{"formula": "Y2Pd(001) surface", "sg": "Pnma, #62", "xc": "PBEsol", "specific surface energy [J/m²]": 1.1}
{"formula": "Bi8Mo7Se14S12", "sg": "R3, #146", "xc": "G0W0 from r2SCAN (with r2SCAN's spin-orbit coupling added)", "minimum vertical band gap from one-shot GW with spin-orbit coupling [eV]": 0.27, "smallest vertical gap minus band gap by single-shot GW including spin-orbit effects [eV]": 0.00}
{"formula": "tantalum monoboride", "sg": "Pnma, #62", "case": "H_i", "xc": "r²SCAN", "binding energy of an extra hydrogen atom to the host lattice [eV]": -0.87, "ΔV on adding one H atom [Å3]": 2.0, "ΔM_tot of the cell on adding one H atom [μ_B]": 0.00}
{"formula": "Rh4Be3(001) surface", "sg": "I4/mmm, #139", "xc": "RPBE", "ΔE_N (RPBE) [eV]": -0.61, "ΔE_O (RPBE) [eV]": 0.49, "RPBE adsorption energy of N relative to that of O [eV]": -1.09}
{"formula": "Ti6Rh4Au3", "sg": "I4/mmm, #139", "xc": "r²SCAN", "ΔEf [eV per atom]": -0.6}
{"formula": "CdGa2SiAs4", "sg": "I-4, #82", "xc": "r2SCAN+rVV10", "D_calc [g cm⁻³]": 5.20, "signed distance to the hull of all other phases (positive above) [meV/atom]": 37, "cohesive energy (E_coh) [eV per atom]": 3.33}
{"formula": "Fe2NiAl3(103) surface", "sg": "Pmmm, #47", "xc": "r²SCAN", "work function Φ [eV]": 4.7}
{"formula": "Hf2Ru3In2", "sg": "I4/mmm, #139", "xc": "r²SCAN", "computed band gap [eV]": 0.0}
{"formula": "Mn2FeAl4Si2", "sg": "I4/mmm, #139", "xc": "r²SCAN", "total magnetic moment per atom [μB/atom]": 0.0}
{"formula": "Ba2Al8S13", "sg": "Pm, #6", "xc": "r²SCAN", "ΔEf [eV per atom]": -1.5}
{"formula": "MnRhPdIn", "sg": "P2_1/m, #11", "xc": "r²SCAN", "average volume per atom [Å³ per atom]": 16}
{"formula": "tetragonal Mn3Ge(112) surface", "sg": "I4/mmm, #139", "case": "slab: large", "xc": "RPBE", "ΔE_H (RPBE) [eV]": -0.71, "ΔE_N (RPBE) [eV]": -0.69, "RPBE adsorption energy of H relative to that of N [eV]": -0.03}
{"formula": "B20 cobalt monogermanide", "xc": "r²SCAN", "remark": "the magnetic order is undecided", "maximum local magnetic moment [μ_B]": 0.50, "saturation magnetization [T]": 0.00, "magnitude of the spin polarisation of the Fermi-level density of states [%]": 0.00, "energy gain of the FM state over the most stable alternative spin configuration [meV per magnetic atom]": -3}
{"formula": "1T-titanium(IV) selenide", "xc": "r2SCAN+rVV10", "modulus of rigidity [GPa]": 25, "Young's modulus (Y) [GPa]": 61}
{"formula": "Ta3Ru8Al5", "sg": "Pm-3m, #221", "xc": "r²SCAN", "average volume per atom [Å³ per atom]": 14}
{"formula": "Na2Pd2In", "sg": "P-3m1, #164", "xc": "r2SCAN+rVV10", "modulus of rigidity [GPa]": 17, "Young's modulus (Y) [GPa]": 45}